Task: estimate the DFT (r2SCAN) result for LaPd₂VO₆ (P-1).
Answer: volume 14.6 Å^3/atom

Q: What does r2SCAN+U+rVV10 give for MnFe₃In₂O₉ (Cmcm)?
A: The heat of formation is -1.80 eV per atom.

Task: estimate the DFT (r2SCAN) result for MgHf₂O₅ (Cmcm).
Answer: density 7.23 g/cm3, decomposition energy (negative if stable) 42 meV atom⁻¹ and cohesive energy per atom 7.13 eV per atom

Q: What does r2SCAN+rVV10 give for Zn₃AlSb₃ (P3)?
A: The density is 5.90 g/cm3, the decomposition energy (negative if stable) is 48 meV atom⁻¹, the cohesive energy per atom is 2.51 eV per atom and the density of states at the Fermi level is 0.12 per eV per atom.

Task: estimate the r2SCAN+U result for Ti₂V₉O₁₂ (C2).
Answer: density 5.18 g/cm3 and decomposition energy (negative if stable) 46 meV atom⁻¹

Experimentally, Fe3O4 (magnetite (spinel), Fd-3m) has a bulk modulus of 183 GPa (298 K, K' fixed at 4.0).
Q: What does r2SCAN+U give for Fe₃O₄ (I4₁/amd)?
A: The bulk modulus B is 177 GPa.

Q: What does DFT (r2SCAN) give for CrIrSi₂ (Pmn2₁)?
A: The energy of the lowest non-ferromagnetic order relative to the ferromagnetic state is -13.5 meV per magnetic atom.

Q: What does DFT (PBEsol) give for Fe₃Ni₃C (Pbcm)?
A: The magnetization M is 0.00 Bohr magnetons per atom.

Q: What does r2SCAN+rVV10 give for SrGa₂BiAs (C2/m)?
A: The modulus of rigidity (G) is 32 GPa and the Young's modulus is 79 GPa.

Task: estimate the DFT (r2SCAN) result for Cr₅B₂ (P4/mbm).
Answer: heat of formation 0.06 eV per atom

Task: estimate the r2SCAN+rVV10 result for the (10-14) facet of BiInSe₂ (R-3m).
Answer: surface formation energy 0.38 J/m2

Q: What does r2SCAN+rVV10 give for the (114) facet of CsFeTe₂ (I-4m2) (remark: may be polar)?
A: The surface formation energy is 0.41 J/m2.